With HSE06 ΔSCF on r2SCAN geometries, we obtain for a Ga atom (neighbours O at 1.92, 1.93, 2.03 and 2.15 Å; H at 1.59 Å; nearest metal Zn at 2.95 Å; 1.59 Å from the defect) at an O vacancy holding two H (charge 0; as two H on metals; the missing O was bonded to 2 Ga and 1 Zn; nearest metals Ga at 1.9 Å, Zn at 2.1 Å, Ga at 2.2 Å, In at 3.4 Å and Ga at 3.7 Å) in low-density non-crystalline InGaZnO4 (mass density 5.24 g/cm³) (remark: not checked against measurements; a learned potential made the glass) a ΔBE(Ga 2p) relative to the Ga mean in the defect-free film of 0.28 eV.